DFT results

Hg2Mn3Se4Te (Imm2)
functional: MACE-MPA-0 (machine-learned potential)
cell volume per atom: 29 Å³ per atom

HfZrSe10 (Amm2), -3.6% biaxial strain in the (001) plane, other dimensions held
functional: r2SCAN+D3(BJ)
E(ε) − E(0): 29.71 meV/atom
average of the two in-plane principal stresses (tension taken as positive): -5.473 GPa

TiMo2 (P6_3/mmc)
functional: HSE06
remark: without LO-TO splitting
highest optical phonon frequency at Γ: 350 1/cm

AsTe (Fm-3m), uniaxially strained by +1% along [001], zero transverse strain
functional: r2SCAN
N(E) within ~0.2 eV of EF: 0.487 states/eV per atom
mean Fermi velocity ⟨vF⟩: 15.74 10⁵ m/s
E(ε) − E(0): 1.049 meV/atom
tension-positive uniaxial stress: 1.355 GPa

Ni3Co (P6_3/mmc), -1.2% isotropic strain within the (0001) plane
functional: r2SCAN
N(E) within ~0.2 eV of EF: 1.207 states/eV per atom
spin polarisation near the Fermi level: -77.73 %
largest local spin magnetic moment μ_spin: 2.068 Bohr magnetons
E(ε) − E(0): 4.430 meV/atom
average of the two in-plane principal stresses (tension taken as positive): -5.920 GPa
lab value: unstrained Ni3Co (Fm-3m): ordered moment = 1.9 μB (for Co, neutron diffraction)

C6H14N4O4S2 (P-1), under 1 GPa pressure
functional: rMS-RPBEl
computed E_gap: 2.7 eV

C16H24Cl2N2O4 (P-1), +1% isotropic strain within the (001) plane
functional: r2SCAN+D3(BJ)
computed E_gap: 1.8 eV

MnAl (Pm-3m), +1% isotropic strain within the (110) plane
functional: PBEsol
computed E_gap: 0.0 eV

Pt2FePd (Imm2), fixed Pt2FeCo cell
functional: PBEsol
mean nearest-neighbour (NN) spacing: 2.515 Å
mean distance between the palladium site and the 2 closest atoms: 2.491 Å

ordered AlGaS0.5Se2.5 (P-3m1)
functional: HSE06+D3(BJ)
remark: doubtful
computed lowest direct band-gap energy E_dir: 0.850 eV

C3H4I2O2 (P2_1/c), under 0.5 GPa pressure
functional: HSE06+D3
a: 12.66 Å
length of lattice vector b: 6.505 Å
cell parameter along the c axis: 8.732 Å
ρ_calc: 3.076 g/cm^3
mean nearest-neighbour (NN) spacing: 1.290 Å
distance from iodine to the closest atom in its first coordination shell: 2.129 Å

beta-SnS (Cmcm), -0.8% uniaxial strain along [010]
functional: LDA
median optical transition energy: 2.387 eV

VW3S3Se5 (P3m1)
functional: v2-sregTM
total magnetic moment per atom: 0.1 Bohr magnetons per atom

C4HN5 (P21/c)
functional: PBEsol+D3(BJ)
remark: doubtful: it includes the strain energy of another functional's geometry
formation energy from the elements: 0.3 eV atom⁻¹

ordered LaZnSi0.5Ge0.5 (P-6m2)
functional: PET-OMat-S (machine-learned potential)
formation energy from the elements: -0.7 eV atom⁻¹

SnPbGe4Si10 (Amm2), +0.75% isotropic strain within the (010) plane
functional: PET-OMAD-S (machine-learned potential)
E(ε) − E(0): 1.041 meV/atom
average of the two in-plane principal stresses (tension taken as positive): 1.036 GPa